Benchmark for Ce3Pt3Sb4 (I-43d)

### Band gap
| source | value | notes |
|---|---|---|
| expt. | 0.08 eV | - |
| r2SCAN | 0.35 eV | calculated |
| HSE06 | 0.80 eV | calculated |
| r2SCAN+rVV10 | 0.36 eV | calculated |